{"formula": "BiRa2SbO6", "sg": "Fm-3m", "xc": "hybrid DFT (HSE06)", "magnetization M [μB per atom]": 0.00}
{"formula": "RbI2F", "sg": "P4/mmm", "xc": "r²SCAN+rVV10", "magnetization M [μB per atom]": 0.00}
{"formula": "TaAu2", "sg": "I4/mmm", "xc": "DFT (r2SCAN)", "magnetization M [μB per atom]": 0.00}
{"formula": "HfNiSb", "sg": "Pnma", "xc": "DFT (r2SCAN)", "magnetization M [μB per atom]": 0.00}